Computed values

formula	space group	theory	remark	ΔHf [eV/atom]
Ca2Ga3Al	Cm	PET-OMAD-S (machine-learned potential)	-	-0.5
Sr2CaMgO4	Cmmm, no. 65	DFT (LDA)	doubtful: it includes the strain energy of another functional's geometry	-3.0
YZrBi	I4/mmm, no. 139	PET-OMAD-S (machine-learned potential)	-	-0.7
VRuIrGa	F-43m, no. 216	DFT (PBEsol)	-	-0.4
Ba2RhNbO6	Fm-3m, no. 225	DFT (r2SCAN)	-	-2.7
Ca2MnO3	Immm, no. 71	r2SCAN+rVV10	-	-2.8
Nb2Mo4IrPt	Pm, no. 6	hybrid DFT (HSE06)	doubtful: it includes the strain energy of another functional's geometry	-0.2
AgCuZnSiSe4	I-4, no. 82	hybrid DFT (HSE06)	-	-0.5